ordered Sn0.5Si0.4Ge0.1 (space group R3m, no. 160) by PBEsol → mixing enthalpy with respect to R3m SnGe and R3m SnSi 8.587 meV/atom